First-principles data

* Na2SrO2 in P-3m1, No. 164, (11-20) facet, slab thickness = 9.4 Å: HISS+SOC theoretical bandgap energy 3.55 eV